{"formula": "ordered Ga₀.₈Al₀.₂As₀.₁P₀.₁Sb₀.₈", "sg": "Cm, No. 8", "xc": "WC", "D(E) averaged from about 0.4 eV below to about 0.4 eV above EF [states/eV per atom]": 0.050}
{"formula": "AlB2-type YB₂", "sg": "P6/mmm, No. 191", "case": "platinum substituting for yttrium (Pt_Y), on 1 of 18 sublattice sites", "xc": "AM05", "D(E) averaged from about 0.4 eV below to about 0.4 eV above EF [states/eV per atom]": 0.325}
{"formula": "TiVMo₂N₄", "sg": "P3m1, No. 156", "case": "tin substituting for vanadium (Sn_V), on 1 of 4 sublattice sites", "xc": "r2SCAN+rVV10", "remark": "doubtful: the cells may differ in a second way, such as a distortion that only some of them made, so their differences needn't come from the stated change", "D(E) averaged from about 0.4 eV below to about 0.4 eV above EF [states/eV per atom]": 0.412}
{"formula": "Hf₂TiNbSi₈", "sg": "C222, No. 21", "case": "neutral niobium on the hafnium site (Nb_Hf), 36-atom host supercell", "xc": "optPBE-vdW", "D(E) averaged from about 0.4 eV below to about 0.4 eV above EF [states/eV per atom]": 0.267}
{"formula": "Pd₃AgHg₃", "sg": "C2/m, No. 12", "xc": "WC", "D(E) averaged from about 0.4 eV below to about 0.4 eV above EF [states/eV per atom]": 0.279}
{"formula": "Nb₃Au₂", "sg": "I4/mmm, No. 139", "case": "molybdenum substituting for niobium (Mo_Nb) (next to 2 Au and 12 Nb), on 1 of 15 sublattice sites", "xc": "MS2", "D(E) averaged from about 0.4 eV below to about 0.4 eV above EF [states/eV per atom]": 0.622}
{"formula": "Pt₂BiTe₃", "sg": "P3̄m1, No. 164", "case": "neutral tellurium on the bismuth site (Te_Bi), 36-atom host supercell", "xc": "r2SCAN+SOC", "D(E) averaged from about 0.4 eV below to about 0.4 eV above EF [states/eV per atom]": 0.372}
{"formula": "cubic Laves phase LaAl₂", "sg": "Fd3̄m, No. 227", "case": "lead substituting for aluminum (Pb_Al), on 1 of 32 sublattice sites", "xc": "rev-vdW-DF2", "D(E) averaged from about 0.4 eV below to about 0.4 eV above EF [states/eV per atom]": 0.584}
{"formula": "Sr₇Ag₃", "sg": "P6₃mc, No. 186", "xc": "DFT-PBEsol", "D(E) averaged from about 0.4 eV below to about 0.4 eV above EF [states/eV per atom]": 0.872}
{"formula": "ordered V₆MoSi₀.₅Ge₀.₅", "sg": "Fm3̄, No. 202", "xc": "DFT-PBEsol", "D(E) averaged from about 0.4 eV below to about 0.4 eV above EF [states/eV per atom]": 0.972, "E_mix (ref. V₆MoSi and V₆MoGe, both Pm3̄) [meV/atom]": -0.580}
{"formula": "La₂ScIr₄Ga₃", "sg": "C222, No. 21", "case": "strontium substituting for lanthanum (Sr_La), on 1 of 6 sublattice sites", "xc": "hybrid DFT (HSE06)", "D(E) averaged from about 0.4 eV below to about 0.4 eV above EF [states/eV per atom]": 0.407}
{"formula": "La₂FeRhSi₄", "sg": "Pm, No. 6", "xc": "DFT-PBEsol", "D(E) averaged from about 0.4 eV below to about 0.4 eV above EF [states/eV per atom]": 0.488}
{"formula": "Ca₆Pd₂Ge", "sg": "P31m, No. 157", "case": "neutral interstitial carbon (Cᵢ), 27-atom host supercell", "xc": "hybrid DFT (HSE06)", "D(E) averaged from about 0.4 eV below to about 0.4 eV above EF [states/eV per atom]": 0.394}
{"formula": "Zr₃Ir₄", "sg": "R3̄, No. 148", "case": "platinum substituting for iridium (Pt_Ir) (14-fold site), on 1 of 16 sublattice sites", "xc": "BEEF-vdW", "D(E) averaged from about 0.4 eV below to about 0.4 eV above EF [states/eV per atom]": 0.614}
{"formula": "Ti₉NbZn₂", "sg": "P4/mmm, No. 123", "case": "neutral titanium vacancy defect (Vac_Ti) (site 2 of 4), 24-atom host supercell", "xc": "DFT (r2SCAN)", "remark": "doubtful: the average over energy may be far from the value at the Fermi level itself, and can even change the other way", "D(E) averaged from about 0.4 eV below to about 0.4 eV above EF [states/eV per atom]": 1.316}
{"formula": "Ir2Ga", "sg": "P2/m", "xc": "r2SCAN+SOC", "D(E) averaged from about 0.4 eV below to about 0.4 eV above EF [states/eV per atom]": 0.547}